According to GGA-PBEsol, Mg$_3$ZnO$_4$ in R$\bar{3}$m, no. 166 (+1.6% [1$\bar{1}$00] uniaxial strain) has a strain-induced change in total energy of 1.906 meV per atom and a uniaxial tensile stress (negative in compression) of 4.241 GPa.